DFT results

Formula	Symmetry	Theory	Average Bader charge of Sr [e]	Average Bader charge of P [e]
SrP7	P21/c	r2SCAN	1.50	-0.21